Simulation summary

Compound & Symmetry & System & Functional & Remark & Result \\
\hline
Au$_7$AgSn$_2$Sb$_2$ & C2/m & - & PBEsol & - & N(E) within ~0.4 eV of E$_F$ 0.380 states/eV per atom \\
Ta$_2$NbMo$_8$ & C2/m & (100) slab, film thickness 7.8 Å & PET-OMat-S (machine-learned potential) & - & γ$_{surf}$ 3.12 J m-2 \\
La2Ru3Ni & R-3m & Hf substituting for La, 1 in 8 & r2SCAN+SOC & - & N(E) within ~0.4 eV of E$_F$ 0.867 states/eV per atom \\
Hf$_2$TaSi$_2$ & - & (100)-oriented slab, approximately 14 Å thick, indexed in the ordered unit cell, with Ti on the outermost Hf sites & PBEsol & - & WF 4.19 eV \\
MgTi$_2$C & P6$_3$/mmc & - & HSE06 & doubtful: it includes the strain energy of another functional's geometry & ΔH$_f$ -0.57 eV/atom \\
HfIrGe & Pnma & neutral Ir interstitial, 24-atom cell & r2SCAN & - & largest displacement of a host atom 0.842 Å \\
Na$_6$FeS$_4$ & P6$_3$mc & point defect Sb$_{\mathrm{Fe}}$, 1-in-4 replacement & PBEsol & - & cell length a 8.997 Å; c lattice constant 6.813 Å; average distance from the dopant site to its 4 nearest neighbors 2.576 Å; change in cell volume per atom 3.067 % \\
Y$_6$P$_3$TeSe$_2$ & P-1 & point defect As$_{\mathrm{P}}$ (site 2 of 2), 1-in-9 replacement & r2SCAN & - & energy of substitution 0.20 eV \\
Ti$_5$Ta$_5$W$_2$ & C2/m & point defect Ti$_{\mathrm{Ta}}^{0}$ (site 1 of 3), pure-element reservoirs, 36-atom supercell & r2SCAN+SOC & doubtful: it includes the strain energy of another functional's geometry & defect formation energy 0.25 eV \\
ZrMoSi & Pnma & - & r2SCAN & - & N(E) within ~0.4 eV of E$_F$ 0.436 states/eV per atom \\
ferroelectric lithium niobate & - & point defect F$_{\mathrm{i}}^{0}$, 40-atom simulation cell & PBEsol & - & total spin magnetic moment of the cell 1 Bohr magnetons; largest local spin magnetic moment μ$_{spin}$ 0.378 Bohr magnetons \\
CrGeO$_4$ & I4$_1$md & - & BLYP & - & N(E) within ~0.4 eV of E$_F$ 0.203 states/eV per atom; spin polarisation of the electronic states near the Fermi level 99.61 %; largest local spin magnetic moment μ$_{spin}$ 2.016 Bohr magnetons \\
In$_2$Ga$_3$Sb$_5$ & I-4m2 & (100) slab, film thickness 6.7 Å & HSE06 & - & average nearest-neighbor distance 2.713 Å; geometric slab thickness excluding atomic radii 5.185 Å; minimum interatomic distance 2.656 Å \\
HfZr$_2$Co$_9$ & R-3m & - & PET-OMat-S (machine-learned potential) & - & cell volume per atom 13.1 Å^3/atom \\
MgZn$_2$S$_3$ & Imm2 & (010) slab, film thickness 5.8 Å & HSE06 & - & electron affinity χ 3.33 eV \\
K$_2$Pd$_3$Te$_4$ & Fmmm & (001) slab, film thickness 6.7 Å & r2SCAN+SOC & - & ionisation energy 3.60 eV \\
HfZr$_3$Co$_4$Zn$_4$ & Cm & - & PET-OMat-S (machine-learned potential) & - & bulk modulus 135 GPa \\
TiIr4Al5 & P4/mmm & - & r2SCAN-L & doubtful: it includes the strain energy of another functional's geometry & ΔH$_f$ -0.87 eV/atom \\
Ti2WNbO8 & Cmm2 & neutral v_Ti (site 1 of 2), supercell of 24 atoms & HSE06 & doubtful: the average over energy may be far from the value at the Fermi level itself, and can even change the other way & N(E) within ~0.4 eV of E$_F$ 0.060 states/eV per atom \\
Zr6Ru2Li3Zn & I4mm & - & PET-OMAD-S (machine-learned potential) & - & arithmetic mean of the Voigt and Reuss shear moduli 34.32 GPa; modulus of elasticity (Hill average) 91.46 GPa; ω$_{max}$(Γ) of the simulation cell 403.5 cm⁻¹; Zr$_3$RuZn$_2$–Zr$_3$RuLi$_2$ mixing energy (P4/mmm endmembers as reference) -17.45 meV/atom; isotropic Poisson ratio (VRH) 0.333; polycrystalline longitudinal sound velocity 4.564 km/s \\
MgSn5 & P-62m & neutral Sn vacancy (next to 2 Mg and 10 Sn), 36-atom cell, Mg-rich & LDA & doubtful: it includes the strain energy of another functional's geometry & defect formation energy 0.57 eV \\
RhPt2Ga2 & P-3m1 & (10-11) surface, 8.8 Å film & mTASK & - & N(E) within ~0.2 eV of E$_F$ 0.435 states/eV per atom \\
Sc$_2$Pt$_5$Zn & Pbam & (100) slab, film thickness 11.1 Å & HSEsol & - & WF 4.07 eV \\
Ca$_3$MgS$_2$O$_2$ & Cmmm & - & r2SCAN & - & cell volume per atom 18.1 Å^3/atom \\
Ta$_4$CN$_3$ & P-6m2 & (11-20) slab, film thickness 5.9 Å & r2SCAN & - & average nearest-neighbor distance 2.096 Å; geometric slab thickness excluding atomic radii 4.259 Å; minimum interatomic distance 2.026 Å \\
Ta$_3$Ru$_2$Al & P4/mmm & (110) slab, film thickness 4.2 Å & HSE06 & - & N(E) within ~0.2 eV of E$_F$ 0.770 states/eV per atom \\
VZn$_3$Pt$_5$ & Imm2 & - & MACE-MPA-0 (machine-learned potential) & - & arithmetic mean of the Voigt and Reuss shear moduli 55.43 GPa; modulus of elasticity (Hill average) 150.6 GPa; ω$_{max}$(Γ) of the simulation cell 202.8 cm⁻¹; isotropic Poisson ratio (VRH) 0.358; polycrystalline longitudinal sound velocity 4.064 km/s; transverse elastic wave velocity in the polycrystal 1.909 km/s \\
Ca$_3$Mg$_3$In$_2$Ga & P-62m & - & HSE12 & doubtful & N(E) within ~0.2 eV of E$_F$ 0.402 states/eV per atom \\
MgPb4S2Se3 & R3m & - & PET-OMat-S (machine-learned potential) & - & ΔH$_f$ -0.68 eV/atom \\
MgZn$_2$O$_3$ & Amm2 & point defect V$_{\mathrm{Mg}}^{0}$ (site 2 of 2), 24-atom simulation cell & r2SCAN+rVV10 & - & total spin magnetic moment of the cell 2 Bohr magnetons; largest local spin magnetic moment μ$_{spin}$ 0.405 Bohr magnetons \\
D022 NbPd$_3$ & - & point defect Zn$_{\mathrm{Nb}}$, 1-in-9 replacement & r2SCAN & - & N(E) within ~0.4 eV of E$_F$ 0.471 states/eV per atom \\
diamond-cubic Ge & Fd-3m & V substituting for Ge, 1 in 54 & r2SCAN+D3(BJ)-ATM & doubtful: the moment doesn't fit the electron count, so bands are partly filled on this k-mesh & total spin magnetic moment of the cell 2.778 Bohr magnetons; largest local spin magnetic moment μ$_{spin}$ 2.056 Bohr magnetons \\